Calculated properties

At the PBEsol ΔSCF on r2SCAN+rVV10 geometries level, a surface Al atom (bonded to 3 O, and to C of the adsorbate; 0.5 Å above the adsorbate-free surface's top heavy atom) beside intact adsorbed C2H2 on pristine (0001) facet of α-phase Al<sub>2</sub>O<sub>3</sub> (coverage = 0.73/nm2) shows a binding energy offset of the aluminum 2p3/2 photoemission peak from the substrate's own peak of -0.42 eV.